| Crystal | Space group | System | Theory | Remark | Result |
|---|---|---|---|---|---|
| Cd3TeSSe | Cm | - | PBE+D3 | doubtful: it includes the strain energy of another functional's geometry | E_form -0.56 eV atom⁻¹ |
| WMoGe2Si2 | Cmmm | - | GGA-PBE | - | DOS within ~0.4 eV of EF 0.204 states/eV per atom |
| Co2ZrSi2 | Fmmm | neutral Zr vacancy, under -1% of biaxial strain in the (110) plane (on the ordered crystal's own axes), 25-atom cell | GGA-PBE | - | avg. 1NN radial relaxation around the defect (+ outward, − inward) -0.004 Å; largest displacement of a host atom 0.064 Å |
| barium copper oxide Ba2CuO3 | Immm | (100)-oriented surface, 7.6 Å film | GGA-PBE | - | DOS within ~0.2 eV of EF 0.229 states/eV per atom |